First-principles data

With HISS, we obtain for an N vacancy with added H and F near the interface of Si3N4 on Si(001) (z = 0.1 Å into Si, with z = 0 at interface 1) (remark: one site in one model; not checked against measurements) a passivation reaction energy (negative if exothermic) exchanging atoms with H2 molecules and F2 molecules at a Fermi level at mid-gap of Si of -6.01 eV and a passivation reaction energy (negative if exothermic) from HF (Fermi level at mid-gap of Si) of -2.97 eV. Calculations on a V_O + H + F complex near the a-SiO2/a-InGaZnO4 interface (0.3 Å into the a-SiO2 from interface 1) with HSE (remark: one site in one model; a nearby site is lower; a lower state of another sort isn't counted; not checked against measurements) yield a passivation reaction energy (negative if exothermic) exchanging atoms with H2 molecules and F2 molecules, Fermi level at mid-gap of amorphous InGaZnO4 of -5.75 eV and a reaction energy for defect + HF → passivated defect (negative if exothermic), Fermi level at midgap of amorphous InGaZnO4 of -2.85 eV.